rev-vdW-DF2 run on α-cristobalite SiO2(101) with 4.9 single silanols per nm², band of the C-C stretch of CH3 bonded to C (mixed with the C-C stretch of CH2 bonded to C and Si; one mode per cell) at the reacting site after the step O-H* + Si(nPr)(OMe)3 → O-Si(nPr)(OMe)2* + MeOH, 1.6 nm² cell (remark: the product may have lower forms) finished: d_avg of the bonds involved in the stretching mode = 1.527 Å